Computed values

At the BEEF-vdW on rescaled rev-vdW-DF2 geometries level, a layer of atomic O on the Si-terminated ZrSi2(021) surface (axes c < a < b, 9.8 O atoms/nm²) (remark: the same calculation in rev-vdW-DF2 missed its lab check on pure metals) shows a mean adsorption energy per O atom, O taken from gaseous H₂O minus H₂, negative if exothermic of -1.23 eV.
According to harmonic transition-state theory on r²SCAN+rVV10//rev-vdW-DF2, the reaction Al(Me-amd)(C2H5)* → Al(Me-amd)* + C2H5* on Al-terminated NiAl(100) (Me-amd: N,N'-dimethylacetamidinate) (remark: the same calculation in rev-vdW-DF2 missed its lab check on barriers; the barrier may be too low, as DFT didn't follow the whole path) has a log10 of the forward rate constant in s⁻¹ at 200 °C of 0.7, a log10 of the forward rate constant in s⁻¹ at 300 °C of 2.6, a log10 of the forward rate constant in s⁻¹ at 400 °C of 4.0 and a log10 kb (s⁻¹ per site, unit coverages) at 300 °C of 2.7.